First-principles data

Crystal & Case & Functional & Remark & Interatomic distance between bonded O and C atoms [Å] & Shortest adsorbate–surface O–Zn distance [Å] & Longest O–Zn bond length to the surface [Å] & Height above the topmost non-hydrogen atom of the adsorbate-free surface [Å] \\
\hline
bare wurtzite ZnO(10-10) & O atom (in CH3O; bonded to C, and to 2 Zn of the surface) of the adsorbed product of the step MeOH → OMe* + H* (MeOH dissociates at a bond to H), coverage 0.75 per nm² & r2SCAN+rVV10 & the product may have lower forms & 1.42 & 1.95 & 2.04 & 1.4 \\